DFT results

Within LDA, HPbOCl [Pnma] (+4.5% shear strain between [001] and [010]) is found to have an E<sub>strain</sub> of 0.775 meV atom⁻¹ and a τ<sub>shear</sub> of 0.355 GPa.